{"formula": "thermal ALD of rhodium films on Rh(111) from RhH(CO)₄, with CH₃OH as the second reactant", "case": "doses: 10 Pa for 2 s then 100 Pa for 10 s, with 5 s purges", "xc": "a mean-field microkinetic model on r2SCAN+rVV10//rev-vdW-DF2 (worse than guessing on published processes)", "remark": "this model missed its lab check; the model has no sink for the precursor's carbon, so any that stays limits growth; the slab's lower magnetic state isn't used; unlimited, CVD-like growth from an endless supply of gas, with solid C favoured", "net number of Rh atoms deposited per unit area per cycle at 100 °C [atoms/nm²]": 1.5, "net number of Rh atoms deposited per unit area per cycle at 200 °C [atoms/nm²]": 640, "net number of Rh atoms deposited per unit area per cycle at 300 °C [atoms/nm²]": 73000, "net number of Rh atoms deposited per unit area per cycle at 400 °C [atoms/nm²]": 140000}